First-principles data

PBEsol run on orthorhombic Ru3Rh2CoAl6 (space group Immm), neutral antisite cobalt on the ruthenium sublattice (CoRu) (site 2 of 2), 24 atoms per supercell, pure elements as reference finished: defect formation energy = 0.1 eV
LDA run on orthorhombic CaPbO3 (space group Pnma) finished: theoretical smallest direct gap = 1.075 eV
r2SCAN+D3(BJ)-ATM run on RhBiSe (space group P213), (001) surface, 12.6 Å film finished: surface energy = 1.0 J/m2
r²SCAN run on (11-20)-oriented hexagonal TiNbMo2N4 surface (space group P-6m2), 5.7 Å slab finished: mean distance to the nearest neighbour = 2.022 Å, distance between the film's outermost nuclei = 4.261 Å, shortest distance between two atoms = 1.951 Å
HSE06 run on monoclinic Na2Ti6O13 (space group C2/m) finished: theoretical widest gap near the Fermi level = 4.702 eV, theoretical gap between filled and empty levels = 4.702 eV; vs measured: band gap = 3.5 eV (powder)
BLYP run on tetragonal BaZn2Sb2 (space group P4/nmm) finished: theoretical band gap = 0.0 eV
r²SCAN run on orthorhombic Y8ON5 (space group Cmmm) finished: energy of formation = -1.8 eV/atom
PBEsol run on orthorhombic FeRuZn6 (space group Cmcm) (remark: not the ground state) finished: volume = 13 Å³/atom
LDA run on BaTaRhO6 (space group P312), (11-20) surface, 10.5 Å film (remark: doubtful: it includes the strain energy of another functional's geometry) finished: surface energy = 0.9 J/m2
HSE06 run on TaPO5 (space group P4/nmm), neutral Ta vacancy, 28-atom cell (remark: doubtful) finished: theoretical widest gap near the Fermi level = 2.116 eV, theoretical gap between filled and empty levels = 0.193 eV, net spin moment of the cell = 1 μB
r²SCAN run on CdSiSbAs (space group I212121) finished: hole mass (harmonic mean over directions) = 0.108 m_e, shear modulus (Hill average) = 28.97 GPa, Young's modulus (Hill average) = 74.54 GPa, energy of mixing from CdSiAs2 and CdSiSb2 in the I-42d structure = 27.37 meV/atom, Poisson's ratio (Hill average) = 0.287, longitudinal speed of sound in a polycrystal = 4.330 km/s
MACE-MPA-0 (machine-learned potential) run on (101)-oriented tetragonal Pd4Bi3 surface (space group I4/mmm), 3.5 Å slab finished: surface energy = 0.7 J/m2
LDA+U run on orthorhombic CuGeO3 (remark: not the ground state) finished: largest spin moment on one atom = 0.667 μB
PBEsol run on Zr2Ni2GaSb (space group Fdd2), Ta substituting for Zr, 1 in 8 finished: theoretical widest gap near the Fermi level = 0.578 eV, theoretical gap between filled and empty levels = 0.000 eV
PET-OMat-S (machine-learned potential) run on SrNiCu2 (space group R3m) finished: lowest optical phonon at the zone centre (negative if imaginary) = 66.77 cm⁻¹
r²SCAN run on orthorhombic CaPdAuAl2 (space group Fmm2) finished: bulk modulus = 87 GPa
HSE06 run on MoRh2Zn (space group P4/mmm), (110) surface, 5.9 Å film finished: theoretical band gap = 0.0 eV
BEEF-vdW run on VRh8, (100) film, ~8 Å thick ({110} of the parent cubic lattice), outermost Rh replaced by Ir finished: density of states within about 0.2 eV of the Fermi level = 1.215 states/eV per atom
HSE06 run on trigonal TlCdSbBr6 (space group P312) finished: lattice constant a = 7.243 Å, lattice constant c = 7.395 Å, density = 4.537 g/cm³, mean distance to the nearest neighbour = 2.864 Å, shortest distance between two atoms = 2.796 Å
HSE06 run on triclinic BeCd3Zn2Te6 (space group P1), neutral lithium interstitial defect (Li_i), cell size N_atoms = 24 finished: theoretical widest gap near the Fermi level = 1.899 eV, theoretical gap between filled and empty levels = 0.000 eV
LDA run on SnF3 (space group Fm-3m), Pb substituting for Sn (site 2 of 2), 1 in 8 (remark: doubtful: it includes the strain energy of another functional's geometry) finished: substitution energy = -0.3 eV
r²SCAN run on ZrTe3 (space group P21/m), P substituting for Te (site 3 of 3), 1 in 24 finished: density of states within about 0.4 eV of the Fermi level = 0.286 states/eV per atom
MACE-MPA-0 (machine-learned potential) run on Pt3In7 (space group Im-3m), Sn substituting for Pt, 1 in 12 finished: substitution energy = 2.0 eV
HSE06 run on Sc2S3 (space group Fddd), Te substituting for S (site 1 of 2), 1 in 24 (remark: doubtful: it includes the strain energy of another functional's geometry) finished: substitution energy = 1.5 eV
HSE06 run on trigonal Rh2Co3Ni (space group P3m1) finished: density of states within about 0.2 eV of the Fermi level = 0.415 states/eV per atom, spin polarisation near the Fermi level = -27.21 %, largest spin moment on one atom = 2.223 μB
LDA run on tetragonal YSi3 (space group I4/mmm), bismuth atom occupying an yttrium lattice site (BiY) (12-fold site), substituted fraction x = 1/8 finished: density of states within about 0.4 eV of the Fermi level = 0.390 states/eV per atom
PBEsol run on Sc5PdGa4 (space group P4/mmm), (101) surface, 13.0 Å film finished: work function = 3.7 eV
HSE06 run on trigonal Sr3P2 (space group P-3m1) finished: theoretical widest gap near the Fermi level = 1.179 eV, theoretical gap between filled and empty levels = 1.179 eV
MS0 run on (100)-oriented tetragonal MoCr4 surface (space group I4/m), 9.7 Å slab (remark: doubtful: it includes the strain energy of another functional's geometry) finished: surface energy = 3.5 J/m2
HSE06 run on La5CoSn (space group P4/mmm), Rh substituting for Co, 1 in 4 finished: substitution energy = -2.3 eV
r²SCAN run on rhombohedral BaCa3Pt6Cu2 (space group R3m) finished: volume = 19 Å³/atom
LDA run on PdCu3, (100) film, approximately 7 Å thick finished: density of states within about 0.2 eV of the Fermi level = 0.359 states/eV per atom